Calculated properties

formula & space group & system & method & remark & result \\
\hline
Ti3TaRu2 & P4/mmm & neutral Ru-on-Ti antisite (8-fold site), 24-atom cell, from the pure elements & PET-OMat-S (machine-learned potential) & - & energy of formation 2.58 eV \\
chalcopyrite-type CuPN$_2$ & - & bismuth replacing copper ($\mathrm{Bi_{Cu}}$), 1 of 8 replaced & HSE06 & - & calculated widest gap in the density of states around E$_F$ 1.842 eV; calculated energy separation between the highest filled and lowest empty states 0.504 eV; net spin magnetic moment per cell 0.000 Bohr magnetons; maximum local spin moment 0.000 Bohr magnetons \\
CoSn2 & I4/mcm & Zr substituting for Co, 1 in 8 & HSE06 & - & substitution energy E$_{sub}$ -0.49 eV \\
(11-20) trigonal Cu4 Na1 S4 surface & P-3m1 & 5.6 Å thick film & PBEsol & - & DOS within ~0.2 eV of E$_F$ 0.324 states/eV per atom \\
tetragonal Al4 Ni3 Ru1 & P4/mmm & - & PBEsol & - & elastic stiffness constant C$_{33}$ 226.0 GPa; elastic stiffness constant C$_{44}$ 120.0 GPa; polycrystalline Poisson's ratio ν (Hill average) 0.311; polycrystalline longitudinal elastic wave velocity v$_l$ 6.597 km s⁻¹; transverse elastic wave velocity in the polycrystal 3.456 km s⁻¹; elastic Debye temperature θ$_D$ 500.6 K \\
(10-10) hexagonal In3 Ir2 Mg3 Pd1 surface & P-62m & 13.3 Å thick film & HSE06 & - & calculated E$_{gap}$ 0.00 eV \\
ferroelectric LiNbO$_3$ & - & germanium replacing niobium ($\mathrm{Ge_{Nb}}$), 1 of 8 replaced & r2SCAN+D3(BJ) & - & substitution energy E$_{sub}$ 6.77 eV \\
(010) monoclinic Ag4 Au1 Pd1 surface & C2/m & 8.1 Å thick film & optPBE-vdW & - & work function φ 4.70 eV \\
(100) tetragonal As5 Hf1 La4 surface & I4 & 9.4 Å thick film & HSE06 & doubtful: it includes the strain energy of another functional's geometry & E$_{surf}$ 0.92 J m⁻² \\
monoclinic Se5 Te1 W3 & Cm & - & rev-vdW-DF2 & - & harmonic mean of the directional hole effective masses 0.983 mₑ \\
(10-11) rhombohedral Ni7 Ti6 surface & R-3m & 12.1 Å thick film & MEAM (force field) & - & E$_{surf}$ 2.76 J m⁻² \\
Mn1 S2 & - & atomically thin sheet & r2SCAN+rVV10 & - & electron affinity 5.44 eV \\
trigonal Pt1 Se2 Te2 Zr1 & P3m1 & chlorine replacing selenium ($\mathrm{Cl_{Se}}$) (next to 3 Zr), 1 of 8 replaced & HSE06+D3(BJ) & - & substitution energy E$_{sub}$ -0.12 eV \\
SrAu2AgZn2 & P-3m1 & (11-20) surface, 6.7 Å film & optPBE-vdW & doubtful & DOS within ~0.2 eV of E$_F$ 0.259 states/eV per atom \\
ScIr2Ga4 & R-3m & Si substituting for Ga (10-fold site), 1 in 16 & rev-vdW-DF2 & - & DOS within ~0.4 eV of E$_F$ 0.439 states/eV per atom \\
hexagonal Al1 Ba1 Ga1 & P-6m2 & - & vdW-DF-C09 & - & DOS within ~0.2 eV of E$_F$ 0.661 states/eV per atom; mean magnitude of the group velocity on the Fermi surface 3.114 10⁵ m/s \\
orthorhombic Mg1 O7 Zn6 & Imm2 & neutral oxygen monovacancy ($\mathrm{V_{O}}$) (site 2 of 4), supercell size: 28 atoms, reference: pure elements & r2SCAN+rVV10 & - & energy of formation 4.67 eV \\
(111) cubic C1 In2 Y6 surface & Fm-3m & 5.6 Å thick film & optB88-vdW & - & DOS within ~0.2 eV of E$_F$ 1.382 states/eV per atom \\
tetragonal P1 Rh3 Y1 & I4mm & platinum replacing rhodium ($\mathrm{Pt_{Rh}}$) (12-fold site), 1 of 15 replaced & AM05 & - & DOS within ~0.4 eV of E$_F$ 0.580 states/eV per atom \\
cubic Al3 U1 & Pm-3m & - & r2SCAN & not the ground state; doubtful & mean magnitude of the group velocity on the Fermi surface 3.945 10⁵ m/s \\
NbCl3Br & C2/m & - & MACE-MPA-0+D3(BJ) (machine-learned potential) & - & K$_0$ 13 GPa \\
tetragonal Au1 Pd1 Zr2 & P4/mmm & - & optB88-vdW & - & DOS within ~0.4 eV of E$_F$ 0.998 states/eV per atom \\
monoclinic Cd1 Sn5 Te6 & C2/m & neutral tin monovacancy ($\mathrm{V_{Sn}}$) (site 2 of 3), 36-atom supercell & HSE06 & - & calculated energy separation between the highest filled and lowest empty states 0.000 eV \\
tetragonal N4 V1 Zr4 & I4/m & - & PBEsol & - & volume 12.3 A^3/atom \\
trigonal As2 S6 Sr1 & P-31m & - & rVV10 & doubtful: it includes the strain energy of another functional's geometry & heat of formation -0.39 eV atom⁻¹ \\
(101) tetragonal Br4 Cu2 Zn1 surface & I-42m & 5.0 Å thick film & HSE06 & - & E$_{vac}$ − E$_{VBM}$ 6.61 eV \\
Zr2Ir2CoNiAl2 & P-4m2 & neutral Co vacancy, 32-atom cell & PBEsol+DMFT & - & maximum long-time d-shell magnetic moment in the paramagnetic phase 0.750 Bohr magnetons; maximum short-time (τ = 0) d-shell moment 1.542 Bohr magnetons \\
Mg2Pt6B & P4/mmm & neutral Mg vacancy, 36-atom cell, from the pure elements & PBEsol & - & energy of formation 3.75 eV \\
monoclinic Fe2 Ni3 Pt4 & C2/m & neutral iron-on-nickel antisite defect ($\mathrm{Fe_{Ni}}$) (next to 4 Fe and 8 Pt), supercell size: 36 atoms, reference: pure elements & r2SCAN+rVV10 & doubtful: it includes the strain energy of another functional's geometry & energy of formation -0.19 eV \\
Ca1 Mg1 Y2 & - & thin (110)-oriented layer, thickness: approx. 8 Å, indexing: ordered cell, substitution: Ba for outermost Ca & EV93 & - & DOS within ~0.2 eV of E$_F$ 1.689 states/eV per atom \\
monoclinic As1 C4 P3 Ti2 V6 & Cm & - & r2SCAN & - & volumetric mass density 5.543 g/cc; avg. NN distance r$_{NN}$ 2.167 Å; length of lattice vector a 22.81 Å; b 3.103 Å; cell length c 5.378 Å; cell angle beta (conventional cell) 103.6 ° \\
Hg2NiTeO6 & R-3 & neutral O vacancy, 40-atom cell & HSE06 & not the ground state & calculated widest gap in the density of states around E$_F$ 1.293 eV; calculated energy separation between the highest filled and lowest empty states 1.293 eV; net spin magnetic moment per cell 8 Bohr magnetons; maximum local spin moment 1.770 Bohr magnetons \\